First-principles data

bare Ru(0001) versus amorphous SiO2 with 4.1 OH per nm², initial uptake of bis(cyclopentadienyl)ruthenium after the inhibitor acetylacetone (enol) (100 Pa; a layer with a one-molecule gap in each cell wherever it stays), precursor at 10 Pa by transition-state theory on rev-vdW-DF2//r2SCAN+rVV10 (no better than guessing on published processes) (remark: this method missed its lab check on sticking probabilities; first steps on ideal surfaces, not a film's selectivity; one patch of a glass that a learned potential made; the slab has a lower form; this approach missed its lab check on selectivity; uptake on Ru(0001) may be too high) → log10(R_Ru(0001)/R_SiO₂) for uptake at 150 °C 17.7, log10(R_Ru(0001)/R_SiO₂) for uptake at 250 °C 13.5, log10(R_Ru(0001)/R_SiO₂) for uptake at 350 °C 10.7